CrBC [P6̄m2]; DFT-LDA; crystallographic density Dx: 5.878 g/cm³; mean nearest-neighbor separation: 1.805 Å; a-axis length: 2.716 Å; length of lattice vector c: 3.307 Å; mean Cr-site bond distance (CN = 12): 2.279 Å
Zr₂SiN₄ [Pm]; DFT-LDA; crystallographic density Dx: 4.442 g/cm³; mean nearest-neighbor separation: 1.881 Å; a-axis length: 8.154 Å; b-axis lattice constant: 3.274 Å; length of lattice vector c: 8.345 Å; conventional unit-cell parameter β: 116.6 °
PbZn5S6 [P3m1]; DFT (PBE); crystallographic density Dx: 4.541 g/cm³; mean nearest-neighbor separation: 2.395 Å; a-axis length: 3.889 Å; length of lattice vector c: 20.28 Å; mean Pb-site bond distance (CN = 4): 2.826 Å
ringwoodite (Mg₂SiO₄), uniaxial strain ε = +1% along [001]; DFT (PBEsol); crystallographic density Dx: 3.529 g/cm³; mean nearest-neighbor separation: 1.785 Å; smallest first-neighbour distance of oxygen: 1.675 Å; first-shell O bond distance (max.): 1.675 Å; mean ε_trans: -0.248 % [experiment: unstrained Mg2SiO4 (ringwoodite, Fd-3m): density = 3.56 g/cm³ (calculated (X-ray) density, Mg end-member)]
MnCr2O4 [F-43m]; DFT (PBEsol); crystallographic density Dx: 5.068 g/cm³; mean nearest-neighbor separation: 1.988 Å; a-axis length: 8.360 Å; mean Cr-site bond distance (CN = 6): 1.986 Å [experiment: MnCr2O4 (spinel, Fd-3m): density = 4.952 g/cm³ (X-ray)]
YAlN₂ [I4₁/amd]; DFT (PBE); crystallographic density Dx: 4.954 g/cm³; mean nearest-neighbor separation: 2.048 Å; a-axis length: 4.740 Å; length of lattice vector c: 8.586 Å; mean Al-site bond distance (CN = 6): 2.235 Å
SrAl₂Te₄ [I422]; DFT (PBEsol); crystallographic density Dx: 4.853 g/cm³; mean nearest-neighbor separation: 2.752 Å; a-axis length: 8.201 Å; length of lattice vector c: 6.634 Å; mean Sr-site bond distance (CN = 8): 3.447 Å
BiScO₃ [R3c]; DFT (PBEsol); crystallographic density Dx: 7.420 g/cm³; mean nearest-neighbor separation: 2.106 Å; a-axis length: 5.718 Å; length of lattice vector c: 14.32 Å; mean Sc-site bond distance (CN = 6): 2.117 Å
hcp Ti; DFT (PBEsol); crystallographic density Dx: 4.763 g/cm³; mean nearest-neighbor separation: 2.838 Å; a-axis length: 2.900 Å; length of lattice vector c: 4.583 Å; minimum pair distance r_min around Ti sites: 2.838 Å [experiment: density = 4.49 g/cm³ (given as specific gravity), a = 2.95, c = 4.72 Å]
AlW₃ [Fm3̄m]; DFT (PBEsol); crystallographic density Dx: 15.63 g/cm³; mean nearest-neighbor separation: 2.713 Å; a-axis length: 6.265 Å; mean Al-site bond distance (CN = 8): 2.713 Å
CuNbO₃ [R3c]; r2SCAN meta-GGA; crystallographic density Dx: 6.118 g/cm³; mean nearest-neighbor separation: 1.941 Å; a-axis length: 5.197 Å; length of lattice vector c: 14.24 Å; minimum pair distance r_min around Cu sites: 1.979 Å
TiW₃Al₂C₂ [P6̄m2]; DFT (PBEsol); crystallographic density Dx: 10.70 g/cm³; mean nearest-neighbor separation: 2.272 Å; a-axis length: 2.988 Å; length of lattice vector c: 27.18 Å